Simulation summary

Formula; Space group; Case; Theory; Remark; Result; observed
monoclinic Al₃Ag₂Co₂; Cm; -1% uniaxial strain along [001]; EAM (force field); doubtful: it relaxed to a cell whose proportions differ from the given one's by over 8%; atomic volume 15.1 Å³/atom; -
ZnGeO3; R3c; on the lattice of ZnSnO3; GGA-PBE; -; electron effective mass 0.14 m₀; -
rhombohedral AlPd; R3̄m; -; SevenNet-0 (machine-learned potential); -; bulk modulus B 159 GPa; -
orthorhombic GeZrO₄; Cmmm; -; GGA-PBEsol; -; "lowest ω_opt(Γ) (< 0 if imaginary) 122.6 cm⁻¹; average ε_∞ 4.936; static refractive index n(0) averaged over directions 2.222"; -
orthorhombic TiNbO₄; Pmn2₁; -; PW91; -; theoretical E_gap 0.00 eV; -
orthorhombic In₂BP₂As; Imm2; -; GW (G0W0@PBEsol); -; theoretical minimum direct band gap 1.170 eV; -
zinc-blende GaSb; F-43m; +3% uniaxial strain along [111], other dimensions held; PET-OMAD-S (machine-learned potential); -; "elastic strain energy 7.183 meV per atom; uniaxial tensile stress (negative in compression) 2.650 GPa"; -
orthorhombic SiO₂; Ima2; -; HSE06@PBE; -; theoretical E_gap 7.44 eV; SiO2 (phase not stated): band gap 9.0 eV (indirect)
Ni2CoIn3; Cmmm; -; r²SCAN; -; atomic volume 17.0 Å³/atom; -
monoclinic ZnHg₅SSe₅; Pm; -; PET-OMat-S (machine-learned potential); -; "G_H 15.70 GPa; Young's modulus (Voigt–Reuss–Hill average) 42.04 GPa; isotropic Poisson ratio (VRH) 0.339; longitudinal wave speed c_L in a polycrystal 2.995 km/s; polycrystalline transverse sound velocity 1.479 km/s; Debye characteristic temperature from elastic data 161.2 K"; -
monoclinic TaSbO₅; Pm; -0.8% biaxial strain in the (100) plane; LDA; -; electron effective mass 0.49 m₀; -
tetragonal AlCuNi₆; P4/mmm; -; EAM (force field); -; atomic volume 11.5 Å³/atom; -
rock-salt PbSe; Fm3̄m; +2% biaxial strain in the (111) plane, other dimensions held; PET-OMAD-S (machine-learned potential); -; lowest ω_opt(Γ) (< 0 if imaginary) 20.35 cm⁻¹; -
tetragonal InGaY₂N₄; I4̄m2; on the lattice of Y2ScInN4; GGA-PBE; -; theoretical minimum direct band gap 0.885 eV; -
TaNbSe8; P422; -2.25% biaxial strain in the (001) plane; PET-OMAD-S (machine-learned potential); -; "elastic strain energy 9.675 meV per atom; avg. in-plane stress (+ = tension) -3.322 GPa"; -
monoclinic BiCs₂SbO₄; C2; -; r²SCAN; -; theoretical E_gap 2.60 eV; -